| crystal | symmetry | functional | result |
|---|---|---|---|
| Ti7MoN8 | Fm-3m | r2SCAN | mean Bader charge (Ti) 1.85 e; mean Bader charge (Mo) 1.48 e; mean Bader charge (N) -1.80 e |
| Ca2VO4 | I-42d | r2SCAN+U | mean Bader charge (Ca) 1.60 e; mean Bader charge (V) 2.06 e; mean Bader charge (O) -1.31 e |
| Sc2TeO6 (scandium tellurate) | P4_2/mnm | r2SCAN | mean Bader charge (Sc) 2.16 e; mean Bader charge (Te) 3.49 e; mean Bader charge (O) -1.30 e |
| LiMn3S4F2 | P-3m1 | r2SCAN+rVV10 | mean Bader charge (Li) 0.89 e; mean Bader charge (Mn) 1.44 e; mean Bader charge (S) -0.90 e; mean Bader charge (F) -0.82 e |